First-principles data

Within N12, substitutional Au on the Pt site in Pt2PdSi4 (R-3m) (1 in every 8 substituted) is found to have a density of electronic states g(E) within roughly 0.4 eV on either side of the Fermi level of 0.323 states/eV per atom.
Within PBEsol, ordered Al0.5Ga1.5SeSTe (P1) is found to have a hole effective mass (harmonic mean over directions) of 0.460 m_0, a median energy of optical transitions of 4.805 eV and an alloy formation enthalpy from the Cc parent compounds Ga2SeSTe and Al2SeSTe of -3.041 meV atom⁻¹.
Within HSE06, LiFeTi2O6 (R3) (remark: not the ground state) is found to have a calculated largest E_g near the Fermi energy of 3.671 eV, a calculated electronic gap between occupied and empty levels of 3.671 eV and a largest local magnetic moment (spin contribution) of 4.155 μ_B.
A neutral Se interstitial in Sr2YAgSe4 (P2/m) (32-atom cell) was studied in r2SCAN+rVV10, where its calculated largest E_g near the Fermi energy equals 1.241 eV and its calculated electronic gap between occupied and empty levels equals 1.241 eV.
A neutral Te vacancy defect (site 2 of 3) in ordered ZnS0.125Se0.125Te0.75 (Pmm2) (32-atom host supercell, chemical potentials taken from the elemental phases) was studied in r2SCAN, where its ΔE_f equals 3.24 eV.
Within BEEF-vdW, substitutional Ta on the Zr site in Zr2Ni2GeSb (Fdd2) (1 in every 8 substituted) is found to have a density of electronic states g(E) within roughly 0.4 eV on either side of the Fermi level of 0.480 states/eV per atom.
A (100) surface slab of Pb4CdTe5 (~8 Å thick ({322} of the parent cubic lattice)) was studied in HISS, where its CBM depth below vacuum equals 4.09 eV.
Within HSE06, the (11-20) surface of CaNiSi2 (P63/mmc) (5.8 Å film) (remark: doubtful) is found to have a density of electronic states g(E) within roughly 0.2 eV on either side of the Fermi level of 0.372 states/eV per atom.
Within LDA, HfS2Br2 (C2/m) (remark: doubtful) is found to have an average electron effective mass of 1.59 m_0.
The (100) surface of Y2Sc2Ge2N (I4/mmm) (6.4 Å film) was studied in LDA, where its WF equals 3.52 eV.
HgZn2Te3(100) (I-4m2) (8.8 Å slab) was studied in LDA (remark: doubtful: it includes the strain energy of another functional's geometry), where its E_surf equals 0.35 J/m².
Substitutional Br on the Se site (site 1 of 2) in BeCdSe2 (Pmc2_1) (1 in every 16 substituted) was studied in HSE06, where its calculated largest E_g near the Fermi energy equals 2.415 eV and its calculated electronic gap between occupied and empty levels equals 0.000 eV.
Within PBEsol, a neutral Pt-on-Ga antisite in CaScPt2Ga2 (P-3m1) (36 atoms per supercell) is found to have a density of electronic states g(E) within roughly 0.4 eV on either side of the Fermi level of 0.581 states/eV per atom.
Within EV93, C substituting for O in scheelite-type LuVO4 (I41/a) (1 in 16) is found to have a net magnetic moment of the simulation cell (spin only) of 1.992 μ_B.
Substitutional Te on the S site (site 1 of 2) in InPS2Se2 (P1) (1 in every 12 substituted) was studied in PBEsol, where its calculated largest E_g near the Fermi energy equals 1.524 eV and its calculated electronic gap between occupied and empty levels equals 1.524 eV.
ordered Sr0.25Ca0.75Se (Imma) was studied in PBEsol, where its average electron effective mass equals 0.37 m_0.
Within PET-OMat-S (machine-learned potential), VFeMo6B8 (Cm) is found to have a G_H of 148.7 GPa, an E_VRH of 380.2 GPa, a frequency of the highest optical mode at Γ in the computed cell of 749.4 cm^-1, an alloy formation enthalpy from the Pm parent compounds VMo3B4 and FeMo3B4 of 6.784 meV atom⁻¹, a Poisson's ratio ν_H in the Hill approximation of 0.278 and a longitudinal sound velocity v_l (polycrystalline) of 7.790 km s⁻¹.
Within r2SCAN+D3(BJ)+SOC, Sc2Pd2Ge(110) (C2/c) (9.5 Å slab) (remark: doubtful: it includes the strain energy of another functional's geometry) is found to have an E_surf of 1.90 J/m².
A neutral Cu vacancy (site 2 of 3) in InCu3Ga4O8 (Pmm2) (32-atom cell, from the pure elements) was studied in HSE06 (remark: doubtful: it includes the strain energy of another functional's geometry), where its ΔE_f equals 0.58 eV.
Within HSE06, Zr3Ti3SiAs2(10-10) (P-62m) (6.0 Å slab) (remark: doubtful: it includes the strain energy of another functional's geometry) is found to have an E_surf of 2.02 J/m².
Sc3NiC4(100) (Immm) (3.4 Å slab) was studied in PBEsol, where its E_surf equals 2.03 J/m².
Within B1WC, AgTlI2 (I4/mcm) is found to have a calculated largest E_g near the Fermi energy of 2.308 eV and a calculated electronic gap between occupied and empty levels of 2.308 eV.
Al3PAs2(010) (Cmc2_1) (10.3 Å slab) was studied in LDA, where its ionization energy equals 5.50 eV.
Within r2SCAN+D3(BJ), a neutral Se vacancy defect (site 9 of 9) in ordered PtS0.2Se1.8 (P3m1) (60-atom host supercell, chemical potentials taken from the elemental phases) is found to have a ΔE_f of 2.09 eV.